First-principles data

According to r2SCAN+rVV10, epsilon-indium monoselenide has a bulk elastic modulus of 28 GPa. Experiment gives InSe (phase not stated) a bulk modulus of 24 GPa.